Computed values

a-SiO₂ with CH₃ bonded to surface Si at 4.1 groups/nm², N atom (in a molecule with no bond to the surface; bonded to 2 H and C) of intact adsorbed aniline, coverage 0.69 per nm² / PBEsol ΔSCF on r2SCAN+rVV10 geometries (remark: its lab check passed, but had no case like this; one small patch, and a learned potential made the glass) / N 1s core-electron binding energy (CEBE) from the adsorbate-free substrate's vacuum level on a scale anchored to one measured line 403.60 eV